Calculated properties

* c-[C(CC)CHCHCHCHCH]* + O* → c-[C(CC)CCHCHCHCH]* + OH* on Ru(10-15): harmonic transition-state theory on rev-vdW-DF2 (remark: this method missed its lab check on barriers) log10 of the forward rate constant in site⁻¹ s⁻¹ at 200 °C and unit coverages -2.1, log10 of the forward rate constant in site⁻¹ s⁻¹ at 300 °C and unit coverages 0.6, log10 of the forward rate constant in site⁻¹ s⁻¹ at 400 °C and unit coverages 2.5, log10 of the reverse rate constant in s⁻¹ at 300 °C, per site at unit coverages 4.1
* the reaction N2H4* + F* → NH2NH* + HF* on Mo(110): harmonic transition-state theory on r2SCAN+rVV10//rev-vdW-DF2 (remark: the same calculation in rev-vdW-DF2 missed its lab check on barriers; a lower minimum lies just before the saddle) log10 of the forward rate constant in site⁻¹ s⁻¹ at 200 °C and unit coverages 4.5, log10 of the forward rate constant in site⁻¹ s⁻¹ at 300 °C and unit coverages 5.8, log10 of the forward rate constant in site⁻¹ s⁻¹ at 400 °C and unit coverages 6.8